formula & space group & system & theory & remark & result \\
\hline
tantalum carbide (TaC) & Fm3̄m, cubic & Cl bound to the C vacancy, Cl next to 6 Ta and 12 C & r²SCAN+rVV10 on rescaled r²SCAN geometries & not checked against measurements; the small cell strains the interstitial, raising its energy & interstitial Cl–vacancy binding energy without zero-point correction (positive = attractive) 5.62 eV; trapping energy of interstitial chlorine at the vacancy (positive if trapping is favourable, including r2SCAN zero-point energy) 5.62 eV \\
Ru₂Al₃ & I4/mmm, tetragonal & Cl bound to the Ru vacancy, Cl next to 4 Ru and 5 Al, one Al atom moved from its own site to a site of Ru & r²SCAN+rVV10 on rescaled r²SCAN geometries & not checked against measurements & interstitial Cl–vacancy binding energy without zero-point correction (positive = attractive) 3.14 eV; trapping energy of interstitial chlorine at the vacancy (positive if trapping is favourable, including r2SCAN zero-point energy) 3.15 eV \\
ScAl & Pm3̄m, cubic & Cl bound to the Sc vacancy, Cl next to 1 Al and 4 Sc, one Al atom moved from its own site to a site of Sc & PBEsol on rescaled r²SCAN geometries & not checked against measurements & interstitial Cl–vacancy binding energy without zero-point correction (positive = attractive) 1.08 eV; trapping energy of interstitial chlorine at the vacancy (positive if trapping is favourable, including r2SCAN zero-point energy) 1.09 eV \\
IrAl & Pm-3m & Cl trapped at a vacancy of Ir, Cl next to 8 Al and 1 Ir & r2SCAN & not checked against measurements; the real crystal is probably full of vacancies, unlike this ideal one; the small cell strains the interstitial, raising its energy & interstitial Cl–vacancy binding energy without zero-point correction (positive = attractive) 4.64 eV; vacancy trapping energy of interstitial chlorine with zero-point correction (positive when trapping is favorable) 4.68 eV \\
purple plague (AuAl₂) & Fm3̄m, cubic & Cl bound to the Au vacancy, Cl next to 8 Al & RPBE on rescaled r²SCAN geometries & not checked against measurements & interstitial Cl–vacancy binding energy without zero-point correction (positive = attractive) 2.33 eV \\
scandium trialuminide (Al₃Sc) & Pm3̄m, cubic & Cl bound to the Sc vacancy, Cl next to 12 Al & RPBE on rescaled r²SCAN geometries & not checked against measurements & interstitial Cl–vacancy binding energy without zero-point correction (positive = attractive) 2.57 eV; trapping energy of interstitial chlorine at the vacancy (positive if trapping is favourable, including r2SCAN zero-point energy) 2.58 eV \\
nickel monoaluminide (NiAl) & Pm3̄m, cubic & Cl bound to the Ni vacancy, Cl next to 8 Al and 6 Ni & r2SCAN & not checked against measurements; the small cell strains the interstitial, raising its energy & interstitial Cl–vacancy binding energy without zero-point correction (positive = attractive) 3.10 eV; vacancy trapping energy of interstitial chlorine with zero-point correction (positive when trapping is favorable) 3.15 eV \\